Calculated properties

crystal, space group, functional, remark, energy of mixing from Sr4PbTe5 and Ba4PbTe5 in the I4/mmm structure [meV/atom]
ordered Ba3.5Sr0.5PbTe5, #38, HSE12s, doubtful: it includes the strain energy of another functional's geometry, 6.282